Calculations on monoclinic SrSe4 [C2/c] with DFT (PBEsol) yield a ΔHf of -0.72 eV per atom. With HSE06 hybrid DFT, we obtain for rhombohedral BaAgCu2 [R-3m] a ΔHf of -0.07 eV per atom. With r2SCAN meta-GGA, we obtain for cubic LaB6 (lanthanum hexaboride) [Pm-3m] a ΔHf of -0.63 eV per atom. As measured, LaB6 (Pm-3m) has a formation enthalpy of -400.4 kJ/mol, or -0.5928 eV/atom (298 K, solution calorimetry in Pt). With PET-OMAD-S (machine-learned potential), we obtain for ScHfGa4 [F-43m] a ΔHf of -0.47 eV per atom. Calculations on orthorhombic BaCuPb2 [Cmcm] with DFT (PBEsol) yield a ΔHf of -0.31 eV per atom. Calculations on tetragonal HfWN [P4/nmm] with DFT-LDA yield a ΔHf of -1.42 eV per atom. Calculations on tetragonal Li8Sn [I4/mmm] with r2SCAN meta-GGA yield a ΔHf of -0.18 eV per atom. Calculations on orthorhombic MgHf2O5 [Cmcm] with DFT-LDA (remark: doubtful: it includes the strain energy of another functional's geometry) yield a ΔHf of -3.61 eV per atom. Calculations on cubic Cs2BiF6 [Fm-3m] with r2SCAN+rVV10 (remark: doubtful: it includes the strain energy of another functional's geometry) yield a ΔHf of -2.65 eV per atom. With BEEF-vdW, we obtain for Pt5Zn3 [Pbam] a ΔHf of -0.42 eV per atom. With SCAN, we obtain for trigonal Cd3ZnS3Te [P3m1] (remark: doubtful: it includes the strain energy of another functional's geometry) a ΔHf of -0.68 eV per atom. With DFT-LDA, we obtain for trigonal Ta3TiC2Ge2 [P3m1] a ΔHf of -0.68 eV per atom. With HSE06 hybrid DFT, we obtain for tetragonal Cd2GeSiP4 [I-4] (remark: doubtful: it includes the strain energy of another functional's geometry) a ΔHf of -0.20 eV per atom. Calculations on Ni7Ag [Fmm2] with PET-OMat-S (machine-learned potential) yield a ΔHf of 0.16 eV per atom. Calculations on VSn3Se8 [P-3m1] with r2SCAN+rVV10 (remark: doubtful: it includes the strain energy of another functional's geometry) yield a ΔHf of -0.49 eV per atom. With MACE-MPA-0 (machine-learned potential), we obtain for orthorhombic Ru7Ni [Pmmm] a ΔHf of 0.14 eV per atom.